formula, case, method, remark, reaction barrier referenced to the separately adsorbed reactants [eV]
reaction Mo((CH3)3CN)2(N(CH3)2)2* + O* → Mo((CH3)3CN)2(CH3NCH2)(N(CH3)2)* + OH* on Mo(110) precovered with 4.6 O per nm², 1.75 nm² surface supercell, rev-vdW-DF2, this method missed its lab check on clean surfaces' barriers, 1.59
reaction WCp2* + O* → W(Cp)* + cyclo[CH(O)CHCHCHCH]* on W(110), -, rev-vdW-DF2, "this method missed its lab check; the saddle is only one stage's, and another may be higher; DFT didn't follow the whole path", 2.30
reaction Ir(EtCp)(cod)* + H* → Ir(cod)* + EtCpH* on Ir(111), "EtCpH: 1-ethylcyclopentadiene, cod: 1,5-cyclooctadiene", r2SCAN+rVV10//rev-vdW-DF2, "the same calculation in rev-vdW-DF2 missed its lab check; the path may rise further; only an estimate, as no saddle converged", 0.79
reaction Ru(C2H5)Cp(CO)2* + O* → Ru(C2H4)Cp(CO)2* + OH* on Ru(10-15) precovered with 5.9 O per nm², 1.69 nm² surface supercell, r2SCAN+rVV10//rev-vdW-DF2, "the same calculation in rev-vdW-DF2 missed its lab check on clean surfaces' barriers; the layer rearranges into a higher form than its reference, and a lower one may exist; the search may have missed a lower arrangement of the layer", 2.10
the reaction Cu(hfac)* + H* → Cu* + Hhfac* on Cu(111), "Hhfac: hexafluoroacetylacetone (enol), hfac: hexafluoroacetylacetonate", RPBE//rev-vdW-DF2, "the saddle has no imaginary mode on a rigid slab; the saddle is only one stage's, and another may be higher; DFT didn't follow the whole path", 2.07
reaction Ta((CH3)3CN)(N(CH3)2)3* + H* → Ta((CH3)3CN)(N(CH3)2)2* + HN(CH3)2* on Al-terminated Al3Ta(110), -, rev-vdW-DF2, this method missed its lab check, 1.13
reaction CH2CHCCH* + O* → CHCHCCH* + OH* on the Rh(211) surface, -, optB88-vdW//rev-vdW-DF2, the same calculation in rev-vdW-DF2 missed its lab check, 1.35
MoCl4* + H* → MoCl3* + HCl* on the Si-terminated (10-11) surface of hexagonal MoSi2, -, r2SCAN+rVV10//rev-vdW-DF2, "the same calculation in rev-vdW-DF2 missed its lab check; the surface itself rearranges; the saddle is only one stage's, and another may be higher; DFT didn't follow the whole path", 1.21
reaction RhH* + H* → Rh* + H2* on Si-terminated MnP-type RhSi(011) (axes b < a < c), -, RPBE//rev-vdW-DF2, "the saddle is only one stage's, and another may be higher; DFT didn't follow the whole path", 0.95
the reaction TiCpCl3* + AlH2* → TiCpCl2* + AlH2Cl* on Al-terminated γ-TiAl(110), -, optB88-vdW//rev-vdW-DF2, the same calculation in rev-vdW-DF2 missed its lab check, 0.31
the reaction Nb(N(CH3)2)2* + H* → Nb(N(CH3)2)* + HN(CH3)2* on Si-terminated NbSi2(10-12), -, rev-vdW-DF2, this method missed its lab check, 1.37
reaction Ir(EtCp)(cod)* + H* → Ir(cod)* + EtCpH* on Al/Ir-terminated IrAl(110), "EtCpH: 1-ethylcyclopentadiene, cod: 1,5-cyclooctadiene", optB88-vdW//rev-vdW-DF2, "the same calculation in rev-vdW-DF2 missed its lab check; the path may rise further; a lower path, on which other bonds change too, may exist; only an estimate, as no saddle converged", 1.76
reaction CH2NC* + O* → CHNC* + OH* on the Ni(111) surface, -, optB88-vdW//rev-vdW-DF2, the same calculation in rev-vdW-DF2 missed its lab check, 1.63
surface reaction SiI* + H* → HI* + Si* on the Ni/Si-terminated NiSi(111) surface, -, rev-vdW-DF2, this method missed its lab check, 1.61